Mo2ScSi2 in P4/mbm / DFT-r2SCAN / density: 6.382 g/cm³ / mean distance to the nearest neighbour: 2.554 Å / lattice constant a: 6.804 Å / lattice constant c: 3.294 Å / mean distance from the Mo site to its 6 nearest neighbours: 2.589 Å
CaC2 in P42/mnm / PET-OMAD-S (machine-learned potential) (remark: doubtful: it includes the strain energy of another functional's geometry) / formation energy: 0.1 eV per atom; vs experiment: CaC2 (tetragonal, I4/mmm): formation enthalpy = -62 kJ/mol
O8TiZn6 in Fm-3m / DFT-PBEsol / hole mass (harmonic mean over directions): 0.857 m_e / shear modulus (Hill average): 55.59 GPa / Young's modulus (Hill average): 149.5 GPa / elastic constant C11: 215.6 GPa / elastic constant C12: 132.2 GPa
WTiMo2C4 in Pmm2 / DFT-HSE06 (remark: doubtful: it includes the strain energy of another functional's geometry) / formation energy: -0.1 eV per atom
SSe2TeZn4 in R3m / DFT-r2SCAN / formation energy: -0.5 eV per atom
Cd2Se2Te3Zn3 in R3m / DFT-PBEsol / lowest optical phonon at the zone centre (negative if imaginary): 22.51 cm⁻¹ / mean lattice thermal conductivity at 300 K: 3.314 W/(m K) / lattice thermal conductivity across the c axis at 300 K: 3.780 W/(m K) / mean lattice thermal conductivity at 300 K with a single isotope of each element: 3.368 W/(m K)
IrB in P4/nmm / DFT-HSE06 / density of states within about 0.2 eV of the Fermi level: 0.231 states/eV per atom / mean Fermi velocity: 6.969 10⁵ m/s
Au2BaO4 in I4_1/a, +1.2% uniaxial deformation along [001] / DFT-r2SCAN / mean transverse strain: -0.519 %